DFT results

* mono-H-terminated Si(100)-(2×1) (one H bonded to each dimer atom), etch step (*Si)2(*SiH)GeF + HF(g) → (*Si)2GeF2 + *SiH2 (HF breaking the Ge-Si dimer bond; Ge in place of the reacting Si atom), simulation cell with a 1.18 nm² cross-section parallel to the surface: RPBE//r2SCAN+rVV10 (remark: not checked against measurements) ΔE_ads before reaction (negative if bound) -0.17 eV, energy of the product relative to the separated reactants -0.18 eV
* hydroxylated (0001) surface of α-quartz SiO2 with 9.7 geminal Si-OH groups per nm², etch step (*O)2SiF2 + CF2(g) → (*O)SiF2-CF2-*O (CF2 inserting into the Si-O back bond), computational cell spanning 1.44 nm² in the surface plane: RPBE//r2SCAN+rVV10 (remark: not checked against measurements) ΔE_ads prior to reaction (< 0 when bound) -0.11 eV, energy change on forming the product from the separated reactants 0.52 eV, product energy relative to the separated reactants at the best site found 0.13 eV